DFT results

crystal & system & functional & remark & result \\
\hline
SiO2(101) (α-cristobalite), 4.9 nm⁻² single silanols + 2.5 nm⁻² added HF & one impact of a neutral 50 eV Ar atom, incidence normal to the surface, impact site 0.1 Å from the uppermost Si atom, passing 0.65 Å from F sitting 0.4 Å above the top and 0.10 Å from Si sitting 1.1 Å below the top, target at 0 K & PBEsol on r²SCAN geometries & not checked against measurements; a longer run might end differently; an atom too slow to escape was removed all the same; one trajectory, not a mean & E_final − E_initial (relaxed slab + outgoing species at rest vs. untouched slab + free projectile) 4.81 eV \\
rearranged NH2/NH-functionalized a-Si3N4 surface & one impact of a neutral 50 eV Ar atom, incidence at 55° to the normal, projectile path 1.34 Å from H 2.4 Å under the surface top and 1.36 Å from N 3.0 Å under the surface top, 0 K slab & PBEsol on r²SCAN geometries & not checked against measurements; one trajectory, not a mean; a learned potential made the glass & E_final − E_initial (relaxed slab + outgoing species at rest vs. untouched slab + free projectile) 1.77 eV \\
GaN(0001), with three Cl for every four top Ga atoms & one impact of a neutral 25 eV Ar atom, incident along the normal, on a line that passes 1.42 Å from Cl 1.8 Å above the top and 0.16 Å from Ga 0.1 Å below the top, slab at 0 K & RPBE on r²SCAN geometries & not checked against measurements; one trajectory, not a mean; too near zero to tell its sign & E_final − E_initial (relaxed slab + outgoing species at rest vs. untouched slab + free projectile) 0.02 eV \\
Si(100)-(2×1), with one F on each dimer atom & one impact of a neutral 25 eV Xe atom, incident along the normal, on a line that passes 1.31 Å from Si 2.5 Å below the top and 0.63 Å from Si 3.9 Å below the top, slab at 0 K & DFT-r2SCAN & not checked against measurements; a longer run might end differently; one trajectory, not a mean & irreversible energy change: relaxed slab with the Xe and all ejecta at rest, over the untouched slab and the free projectile 10.96 eV \\
bare TiN(100) & one impact of a neutral 5 eV Cl atom, incident along the normal, aimed at a point 0.1 Å from the highest Ti atom, on a line that passes 0.10 Å from Ti 0.2 Å below the top and 0.10 Å from N 2.2 Å below the top, slab at 0 K & DFT-r2SCAN & not checked against measurements; one trajectory, not a mean & irreversible energy change: relaxed slab with the Cl and all ejecta at rest, over the untouched slab and the free projectile -4.04 eV \\